Calculated properties

## bare W(110), reaction NMe2* → NMe* + CH3* (ligand's decomposition on a metal; following HNMe2 → NMe2* + H), 1.13 nm² cell
r2SCAN+rVV10 results
transition-state interatomic distance of the N–C bond broken in the reaction: 1.97 Å
lower bound on the imaginary frequency of the transition state: 630 cm⁻¹